First-principles data

DFT-PBE predicts that ScTiRe2 in No. 225 has a net magnetic moment μ of 0.00 Bohr magnetons per atom.
DFT-r2SCAN gives AgAu4 in No. 87 a net magnetic moment μ of 0.00 Bohr magnetons per atom.
DFT-PBEsol predicts that HfTiSi in I4/mmm has a net magnetic moment μ of 0.00 Bohr magnetons per atom.
rev-vdW-DF2 gives In2TaMoS4 in No. 187 a net magnetic moment μ of 0.00 Bohr magnetons per atom.
r2SCAN+D4 predicts that GaNbF6 in No. 148 has a net magnetic moment μ of 0.00 Bohr magnetons per atom.
DFT-r2SCAN gives ZrCl in No. 166 a net magnetic moment μ of 0.00 Bohr magnetons per atom.
DFT-PBEsol predicts that CaFe2Si2 in No. 139 has a net magnetic moment μ of 0.29 Bohr magnetons per atom.
DFT-r2SCAN gives Ti3NiH in No. 131 (remark: the magnetic order is undecided) a net magnetic moment μ of 0.00 Bohr magnetons per atom.
r2SCAN+rVV10 gives YHTe in No. 187 a net magnetic moment μ of 0.00 Bohr magnetons per atom.
DFT-PBEsol predicts that LiMgAg in No. 107 has a net magnetic moment μ of 0.00 Bohr magnetons per atom.
DFT-r2SCAN gives YZnAlSi in No. 25 a net magnetic moment μ of 0.00 Bohr magnetons per atom.
DFT-r2SCAN gives IrPt4Al2Si in Pbam a net magnetic moment μ of 0.00 Bohr magnetons per atom.
DFT-PBEsol predicts that BaOs2As2 in No. 139 has a net magnetic moment μ of 0.00 Bohr magnetons per atom.
HSE06+D3 gives C4H2N2S2 in No. 2 a net magnetic moment μ of 0.00 Bohr magnetons per atom.
r2SCAN+rVV10 gives BaBi in No. 123 a net magnetic moment μ of 0.00 Bohr magnetons per atom.
r2SCAN+rVV10 gives RbBiS2 in P21/c a net magnetic moment μ of 0.00 Bohr magnetons per atom.